First-principles data

Q: What does r2SCAN meta-GGA give for Pu2SrK3O9 in Cm?
A: The net spin moment is 0.07 μ_B/atom.